Computed values

Cu1 Sb3 Zr2 in P-4m2 by SCAN+rVV10 => density of electronic states g(E) within roughly 0.2 eV on either side of the Fermi level 0.555 states/eV per atom
Nb1 O6 V1 Zn1 in Cm by MS2 (remark: doubtful: it includes the strain energy of another functional's geometry) => E_f -2.2 eV atom⁻¹